DFT results

r2SCAN+rVV10 predicts that a surface Ta atom (bonded to 5 N, and to O and C of the adsorbate; 0.6 Å below the adsorbate-free surface's top heavy atom; one of 2 alike) beside intact adsorbed Mo(CO)6 on clean, distorted cubic TaN(100) surface (adsorbed at an areal density of 0.65/nm²) (remark: the thin slab distorts; the surface is metastable, as it has a lower form) has a shortest bond length Ta-N of 2.21 Å, a longest bond length Ta-N of 2.28 Å, a bond length Ta-O (to the adsorbate) of 2.10 Å and a bond length Ta-C (to the adsorbate) of 2.47 Å.